Calculated properties

HSE gives K3PaO4 (Cmmm, #65) a theoretical smallest direct gap of 4.79 eV, a theoretical electronic band gap Eg with SOC included of 4.65 eV and a theoretical lowest direct bandgap including spin-orbit interaction of 4.65 eV.

HSE predicts that defect chalcopyrite CdAl2Te4 (I-4, #82) has a theoretical smallest direct gap of 2.58 eV, a theoretical electronic band gap Eg with SOC included of 2.28 eV and a theoretical lowest direct bandgap including spin-orbit interaction of 2.28 eV.

HSE predicts that Fr2RbHg2F7 (I4/mmm, #139) has a theoretical smallest direct gap of 4.67 eV, a theoretical electronic band gap Eg with SOC included of 2.90 eV and a theoretical lowest direct bandgap including spin-orbit interaction of 4.54 eV.

r2SCAN+rVV10 gives C7H3NO4Pb (P2_1/c, #14) a theoretical smallest direct gap of 2.91 eV and a theoretical electronic band gap Eg with SOC included of 2.87 eV.

HSE predicts that MnSbO4 (Pbcn) has a theoretical smallest direct gap of 2.18 eV and a theoretical electronic band gap Eg with SOC included of 2.18 eV.

HSE predicts that Y2MoO3(SeO3)3 (P-1, #2) has a theoretical smallest direct gap of 4.25 eV and a theoretical electronic band gap Eg with SOC included of 4.17 eV.

HSE gives Ba2Mn2AlF11 (P32) a theoretical smallest direct gap of 5.38 eV.

r2SCAN+U predicts that K3LiCr2Cl9 (P-3m1, #164) has a theoretical smallest direct gap of 0.32 eV.

In the lab, BaTa2O6 (orthorhombic) shows a band gap of 4.1 eV. In the lab, BaTa2O6 (tetragonal, P4/mbm) shows a band gap of 3.8 eV. HSE gives BaTa2O6 (Pmma, #51) a theoretical smallest direct gap of 4.65 eV, a theoretical electronic band gap Eg with SOC included of 4.03 eV and a theoretical lowest direct bandgap including spin-orbit interaction of 4.59 eV.

HSE gives Rb3GaBi2 (Ibam, #72) a theoretical smallest direct gap of 0.48 eV and a theoretical electronic band gap Eg with SOC included of 0.00 eV.

HSE gives Ca3As2P (P-62m, #189) a theoretical smallest direct gap of 1.67 eV and a theoretical electronic band gap Eg with SOC included of 0.40 eV.

HSE predicts that Fr2TlYI6 (Fm-3m, #225) has a theoretical smallest direct gap of 3.75 eV, a theoretical electronic band gap Eg with SOC included of 3.44 eV and a theoretical lowest direct bandgap including spin-orbit interaction of 3.44 eV.

In experiments on ZnSnP2 (I-42d), the band gap is 1.66 eV (chalcopyrite, at Γ) and the band gap is 1.45 eV (chalcopyrite, 300 K, direct, undoped). GW (G₀W₀@r2SCAN) predicts that chalcopyrite ZnSnP2 (I-42d) has a theoretical smallest direct gap of 1.66 eV, a VBM quasiparticle weight Z of 0.76, a quasiparticle weight at the conduction band minimum of 0.78, a theoretical electronic band gap Eg with SOC included of 1.64 eV and a theoretical lowest direct bandgap including spin-orbit interaction of 1.64 eV.

HSE gives Ba2Zn2As3 (C2/m, #12) a theoretical smallest direct gap of 0.62 eV, a theoretical electronic band gap Eg with SOC included of 0.55 eV and a theoretical lowest direct bandgap including spin-orbit interaction of 0.61 eV.

HSE predicts that TlNO2 (P3_121, #152) has a theoretical smallest direct gap of 3.02 eV, a theoretical electronic band gap Eg with SOC included of 2.87 eV and a theoretical lowest direct bandgap including spin-orbit interaction of 2.88 eV.

HSE gives Sr2CaTi3O9 (Fmm2) a theoretical smallest direct gap of 3.58 eV and a theoretical electronic band gap Eg with SOC included of 3.58 eV.